Computed values

## MgGa (R-3m)
vdW-DF3-opt2 results
density of states N(E) averaged over approximately E_F ± 0.2 eV: 0.373 states/eV per atom
mean carrier speed at the Fermi energy: 11.23 10⁵ m/s

## BaSr (Cmmm)
PBEsol results
density of states N(E) averaged over approximately E_F ± 0.2 eV: 1.126 states/eV per atom
mean carrier speed at the Fermi energy: 3.221 10⁵ m/s
directionally averaged bare plasma frequency: 2.666 eV
⟨ρλ⟩ (orientational average): 27.40 10⁻¹⁶ Ω m²

## body-centered cubic potassium, +2% biaxial strain in the (001) plane, other dimensions held
HSE06 results
density of states N(E) averaged over approximately E_F ± 0.2 eV: 0.668 states/eV per atom
mean carrier speed at the Fermi energy: 9.573 10⁵ m/s

## TiWVC3 (P3m1), +1% biaxial strain in the (10-10) plane, other dimensions held
r2SCAN results
density of states N(E) averaged over approximately E_F ± 0.2 eV: 0.478 states/eV per atom
strain energy per atom: 4.668 meV atom⁻¹
average in-plane stress (tensile positive): 7.413 GPa